Simulation summary

Ru (0001), bare, reaction HfI4 → HfI3* + I* at a full inhibitor layer of trimethoxy(propyl)silane (bound by Si(nPr)(OMe)3 → SiC6H15O3* + ½ H2; 1.9 per nm²), less one molecule per cell,, 1.57 nm² periodic slab model
functional: rev-vdW-DF2//r2SCAN+rVV10
remark: not checked against measurements
reaction energy (from the separated reactants to the adsorbed products): -4.41 eV

reaction hfac* → CHC(CF3)O* + CF3CO* on Ir(111), hfac: hexafluoroacetylacetonate
functional: rev-vdW-DF2
remark: not checked against measurements
reaction energy (each species adsorbed separately): -0.39 eV

reaction Rh(CO)* → Rh* + CO* on Rh(111) precovered with 9.9 AlCl per nm², periodic surface cell of 1.01 square nanometres
functional: rev-vdW-DF2
remark: this method puts whole depositions too far uphill; the surface itself rearranges; the layer rearranges into a higher form than its reference, and a lower one may exist; an adsorbed state may be short-lived
reaction energy (each species adsorbed separately): 0.47 eV

cyclo[CCCCH(O)CHCH]* → CCHCHCH(O)CC* on Mo(321)
functional: optB88-vdW//rev-vdW-DF2
remark: not checked against measurements
reaction energy (each species adsorbed separately): -0.55 eV